{"formula": "ordered Mg0.25Zn0.25Hg0.5Se0.25Te0.75", "sg": "Pm, monoclinic", "xc": "HSE06", "volume [Å³/atom]": 31}
{"formula": "CsSnI2Br", "sg": "Pmmm, orthorhombic", "xc": "optB88-vdW", "volume [Å³/atom]": 45}